First-principles data

formula	symmetry	case	theory	remark	result
nickel tin oxide Ni2SnO4	Fd-3m, No. 227	-	r2SCAN	not the ground state	m_h* (harmonic average over directions) 2.046 mₑ; maximum local spin moment 1.673 μB
intermetallic Fe2Ni2Al	R-3m, No. 166	-	HSE06	-	formation energy per atom -0.31 eV per atom
H2BiSbS4	Cm	-	LDA	doubtful: it includes the strain energy of another functional's geometry	formation energy per atom -0.29 eV per atom
hafnium zirconium tin sulfide HfZrSn2S8	I-4m2, No. 119	-	r2SCAN+SOC	-	m_h* (harmonic average over directions) 0.883 mₑ
barium lutetium oxide Ba3Lu2O7	I4/mmm, No. 139	(110) in-plane biaxial strain of -1%	HSE06	-	calculated energy band gap 0.00 eV
intermetallic TiPtAuAg	I-4m2, No. 119	-	PBEsol	-	Debye temperature from elastic constants 260.8 K
intermetallic TiCuAg	I4mm, No. 107	-	r2SCAN+SOC	-	net magnetic moment μ 0.21 μ_B/atom
intermetallic La2AgCu	P4/mmm, No. 123	-	HSE06	-	lowest zone-center optical phonon frequency (negative if imaginary) 62.43 cm⁻¹